Calculations on the reaction Mo((CH3)3CN)2(N(CH3)2)2(g) + 2 SiH3Cl(g) → MoSi2(s) + 2 (CH3)3CNH2(g) + 2 CH3NCH2(g) + H2(g) + 2 HCl(g) with optB88-vdW//rev-vdW-DF2 (remark: this method missed its lab check, putting depositions too far uphill) yield a ΔE$_{rxn}$ (electronic) of 1.37 eV, a thermodynamic driving force as ΔG of reaction at 200 °C, each gas at 1 bar of -1.18 eV, a thermodynamic driving force as ΔG of reaction at 300 °C, each gas at 1 bar of -1.71 eV and a thermodynamic driving force as ΔG of reaction at 400 °C, each gas at 1 bar of -2.23 eV.
Calculations on the reaction Pt(acac)2(g) + 4 chd(g) → Pt(s) + 2 Hacac(g) + 4 C6H6(g) + 3 H2(g) (Hacac: acetylacetone (enol), acac: acetylacetonate, chd: 1,3-cyclohexadiene) with RPBE//rev-vdW-DF2 (remark: this method missed its lab check, putting depositions too far uphill) yield a ΔE$_{rxn}$ (electronic) of -2.58 eV, a thermodynamic driving force as ΔG of reaction at 200 °C, each gas at 1 bar of -5.69 eV, a thermodynamic driving force as ΔG of reaction at 300 °C, each gas at 1 bar of -6.20 eV and a thermodynamic driving force as ΔG of reaction at 400 °C, each gas at 1 bar of -6.71 eV.
Calculations on the reaction NiCp(NO)(g) + 22/5 O2(g) → Ni(s) + 4 CO2(g) + CO(g) + 17/10 H2(g) + 1/2 N2(g) + 4/5 H2O(g) with rev-vdW-DF2 (remark: this method missed its lab check, putting depositions too far uphill) yield a ΔE$_{rxn}$ (electronic) of -19.00 eV, a thermodynamic driving force as ΔG of reaction at 200 °C, each gas at 1 bar of -20.80 eV, a thermodynamic driving force as ΔG of reaction at 300 °C, each gas at 1 bar of -21.12 eV and a thermodynamic driving force as ΔG of reaction at 400 °C, each gas at 1 bar of -21.46 eV.
Calculations on the overall reaction Ti(C$_{6}$H$_{6}$)$_{2}$(g) + 2 SiH$_{3}$Cl(g) = TiSi$_{2}$(s) + 2 C$_{6}$H$_{6}$(g) + 2 H$_{2}$(g) + 2 HCl(g) with r²SCAN+rVV10//rev-vdW-DF2 (remark: this method missed its lab check, putting depositions too far uphill) yield a ΔE$_{rxn}$ (electronic) of -0.23 eV, a thermodynamic driving force as ΔG of reaction at 200 °C, each gas at 1 bar of -1.93 eV, a thermodynamic driving force as ΔG of reaction at 300 °C, each gas at 1 bar of -2.26 eV and a thermodynamic driving force as ΔG of reaction at 400 °C, each gas at 1 bar of -2.60 eV.
With rev-vdW-DF2, we obtain for the reaction Zr(CH3)2Cp2(g) + 3 SiH2I2(g) → ZrSi2(s) + CpH(g) + SiI4(g) + 7/2 C2H4(g) + 2 HI(g) (remark: this method missed its lab check, putting depositions too far uphill) a ΔE$_{rxn}$ (electronic) of 2.25 eV, a thermodynamic driving force as ΔG of reaction at 200 °C, each gas at 1 bar of 0.10 eV, a thermodynamic driving force as ΔG of reaction at 300 °C, each gas at 1 bar of -0.37 eV and a thermodynamic driving force as ΔG of reaction at 400 °C, each gas at 1 bar of -0.82 eV.
Calculations on the reaction HfCl4(g) + 6 SiH2I2(g) → HfSi(s) + 3 SiI4(g) + 2 SiCl2(g) + 6 H2(g) with rev-vdW-DF2 (remark: this method missed its lab check, putting depositions too far uphill) yield a ΔE$_{rxn}$ (electronic) of 3.35 eV, a thermodynamic driving force as ΔG of reaction at 200 °C, each gas at 1 bar of 1.33 eV, a thermodynamic driving force as ΔG of reaction at 300 °C, each gas at 1 bar of 0.96 eV and a thermodynamic driving force as ΔG of reaction at 400 °C, each gas at 1 bar of 0.59 eV.
Calculations on the reaction RhH(PF3)4(g) + 9/2 O3(g) → Rh(s) + 4 POF3(g) + 9/2 O2(g) + 1/2 H2O(g) with RPBE//rev-vdW-DF2 (remark: this method missed its lab check, putting depositions too far uphill) yield a ΔE$_{rxn}$ (electronic) of -16.58 eV, a thermodynamic driving force as ΔG of reaction at 200 °C, each gas at 1 bar of -18.71 eV, a thermodynamic driving force as ΔG of reaction at 300 °C, each gas at 1 bar of -19.17 eV and a thermodynamic driving force as ΔG of reaction at 400 °C, each gas at 1 bar of -19.61 eV.
With r²SCAN+rVV10//rev-vdW-DF2, we obtain for the reaction 1/2 [Cu(Me-amd)]2(g) + 7/6 [AlI3]2(g) + 7/2 H2(g) → CuAl2(s) + 1/3 AlH2(Me-amd)(g) + 2/3 CH3CHNCH3(g) + 2/3 HCN(g) + 7 HI(g) (Me-amd: N,N'-dimethylacetamidinate) (remark: this method missed its lab check, putting depositions too far uphill) a ΔE$_{rxn}$ (electronic) of 8.03 eV, a thermodynamic driving force as ΔG of reaction at 200 °C, each gas at 1 bar of 4.93 eV, a thermodynamic driving force as ΔG of reaction at 300 °C, each gas at 1 bar of 4.37 eV and a thermodynamic driving force as ΔG of reaction at 400 °C, each gas at 1 bar of 3.82 eV.
Calculations on the molybdenum film growth reaction Mo(C$_{6}$H$_{6}$)$_{2}$(g) + 8 O$_{3}$(g) → Mo(s) + 12 CO$_{2}$(g) + 6 H$_{2}$(g) with optB88-vdW//rev-vdW-DF2 (remark: this method missed its lab check, putting depositions too far uphill) yield a ΔE$_{rxn}$ (electronic) of -59.82 eV, a thermodynamic driving force as ΔG of reaction at 200 °C, each gas at 1 bar of -66.01 eV, a thermodynamic driving force as ΔG of reaction at 300 °C, each gas at 1 bar of -67.16 eV and a thermodynamic driving force as ΔG of reaction at 400 °C, each gas at 1 bar of -68.33 eV.
With optB88-vdW//rev-vdW-DF2, we obtain for the overall reaction Co(CO)$_{4}$(g) + 2 SiH$_{3}$CH$_{3}$(g) = CoSi$_{2}$(s) + 4 CO(g) + 2 H$_{2}$(g) + 2 CH$_{4}$(g) (remark: this method missed its lab check, putting depositions too far uphill) a ΔE$_{rxn}$ (electronic) of 0.35 eV, a thermodynamic driving force as ΔG of reaction at 200 °C, each gas at 1 bar of -2.55 eV, a thermodynamic driving force as ΔG of reaction at 300 °C, each gas at 1 bar of -3.12 eV and a thermodynamic driving force as ΔG of reaction at 400 °C, each gas at 1 bar of -3.68 eV.
With r²SCAN+rVV10//rev-vdW-DF2, we obtain for the reaction Ir(hfac)(CO)2(g) + (CH3)2NNH2(g) → Ir(s) + 2 CF3CHO(g) + CH3NCH2(g) + HCN(g) + 2 CO(g) + 1/2 H2(g) (hfac: hexafluoroacetylacetonate) (remark: this method missed its lab check, putting depositions too far uphill) a ΔE$_{rxn}$ (electronic) of 4.29 eV, a thermodynamic driving force as ΔG of reaction at 200 °C, each gas at 1 bar of 0.20 eV, a thermodynamic driving force as ΔG of reaction at 300 °C, each gas at 1 bar of -0.54 eV and a thermodynamic driving force as ΔG of reaction at 400 °C, each gas at 1 bar of -1.28 eV.
With rev-vdW-DF2, we obtain for the reaction WCl5(g) + 5/2 CH3CH(CH3)OH(g) → W(s) + 5/2 CH3C(CH3)O(g) + 5 HCl(g) (remark: this method missed its lab check, putting depositions too far uphill) a ΔE$_{rxn}$ (electronic) of 2.54 eV, a thermodynamic driving force as ΔG of reaction at 200 °C, each gas at 1 bar of -0.82 eV, a thermodynamic driving force as ΔG of reaction at 300 °C, each gas at 1 bar of -1.39 eV and a thermodynamic driving force as ΔG of reaction at 400 °C, each gas at 1 bar of -1.97 eV.